Computed values

r²SCAN+rVV10 run on β-phase Si3N4 (10-10) surface with areal densities of 4.5 NH2/nm² and 4.5 NH/nm², band of the antisymmetric N-H stretch of hydrogen-bonded NH2 bonded to Si (4 modes per cell) at the reacting site before the step N-H* + Hf(NMe2)4 → N-Hf(NMe2)3* + HNMe2, cell area 1.3 nm² (remark: such values missed their lab check in r2SCAN+rVV10; rough for a hydrogen-bonded group) finished: Morse-corrected vibrational frequency = 3371 1/cm
r²SCAN+rVV10 run on hydroxylated α-cristobalite SiO2(101) (single silanols, 4.9 OH/nm²), band of the O-H stretch of hydrogen-bonded OH bonded to Hf (one mode per cell) at the reacting site after the step O-Hf(C5H5)2Cl* + H2O → O-Hf(C5H5)2(OH)* + HCl (earlier: HfCp2Cl2 binds at O-H and loses Cl as HCl), cell area 1.6 nm² (remark: such values missed their lab check in r2SCAN+rVV10; the product may have lower forms; rough for a hydrogen-bonded group) finished: Morse-corrected vibrational frequency = 3508 1/cm